Computed values

Q: What does r²SCAN give for a (100) slab of lutetium nickel germanide (LuNi₂Ge₂) (I4/mmm, #139) (8.1 Å slab)?
A: The surface energy is 1.7 J m-2.

Q: What does PBEsol give for Sc4In4AlGaN10 (Pm) (remark: doubtful)?
A: The effective mass of electrons is 0.48 m₀.

Q: What does PBE+D3(BJ) give for an isolated sheet of Bi₂Sb₂Se₃Te₃ (C2/m, #12) (layer number N = 1)?
A: The cleavage energy is 0.4 J m-2.

Q: What does LDA give for the (111) surface of delta-TiH2 (Fm-3m) (17.9 Å film) (remark: doubtful: it includes the strain energy of another functional's geometry)?
A: The surface energy is 1.9 J m-2.

Task: estimate the PET-MAD-S 1.6 (machine-learned potential) result for IrAuIn₄ intermetallic (R-3m, #166).
Answer: formation energy -0.3 eV per atom

Q: What does HSE06@PBE give for an isolated sheet of BiSbSeTe₂ (R3m, #160) (2-layer-thick film)?
A: The calculated Eg (direct) is 0.726 eV.

Task: estimate the PBE+D3(BJ) result for an isolated sheet of InGaSeTe (Cm, #8) (3-layer-thick film) (remark: doubtful).
Answer: ionization potential 5.0 eV

Q: What does vdW-DF give for MnCoSn₂ intermetallic (Fm-3m, #225) (remark: not the ground state)?
A: The DOS within ~0.4 eV of EF is 1.179 states/eV per atom, the spin polarization around the Fermi energy is -40.10 % and the highest spin magnetic moment among all atomic sites is 2.663 μ_B.

Q: What does PBE give for Ag substituting for Si (site 4 of 4) in SiO2 (P1) (1 in 8)?
A: The net magnetic moment of the simulation cell (spin only) is 1 μ_B and the highest spin magnetic moment among all atomic sites is 0.304 μ_B.

Q: What does PET-OMat-S (machine-learned potential) give for indium aluminum antimonide (InAl₄Sb₅) (R3m, #160)?
A: The arithmetic mean of the Voigt and Reuss shear moduli is 24.95 GPa, the VRH-averaged elastic modulus E is 63.20 GPa, the isotropic Poisson ratio (VRH) is 0.266, the theoretical Vickers hardness (Hv, empirical model) is 3.768 GPa, the polycrystalline longitudinal sound velocity is 4.221 km s⁻¹ and the shear sound speed (polycrystalline) is 2.382 km s⁻¹.

Q: What does PBEsol give for an As(S) center (site 2 of 3) in Cd₄S₃Te (P3m1, #156) (1 out of 12) (remark: doubtful: the moment doesn't fit the electron count, so bands are partly filled on this k-mesh)?
A: The net magnetic moment of the simulation cell (spin only) is 0.557 μ_B and the highest spin magnetic moment among all atomic sites is 0.060 μ_B.

Task: estimate the AM05 result for a Cu(Ca) center (site 3 of 3) in rhombohedral alite (tricalcium silicate) (1 out of 9).
Answer: net magnetic moment of the simulation cell (spin only) 1 μ_B and highest spin magnetic moment among all atomic sites 0.485 μ_B